Calculations on interstitial O near the interface of amorphous SiO2 on amorphous InGaZnO4 (0.4 Å into the amorphous InGaZnO4 from interface 2, bonded to 1 O + 1 Si at charge +1, bonded to 1 Si + 1 Zn at charge -2) with HISS (remark: one site in one model; the defect moves or rebonds away from this site; the same calculation in HSE06 missed its lab check) yield a trap energy E_T − E_V for the +1/0 transition, with respect to the a-InGaZnO4 valence band of 1.13 eV.
Calculations on oxygen vacancy with incorporated nitrogen near the interface between amorphous Al2O3 and the amorphous InGaZnO4 beneath it (in the amorphous InGaZnO4, 1.5 Å away from interface 1) with HISS (remark: one site in one model; the passivant doesn't stay bonded at the defect; the defect moves or rebonds away from this site; a nearby site is lower; a lower state of another sort isn't counted; its depth differs with its charge; the same calculation in HSE06 missed its lab check) yield a trap energy E_T − E_V for the +4/+3 transition, with respect to the a-InGaZnO4 valence band of 1.97 eV.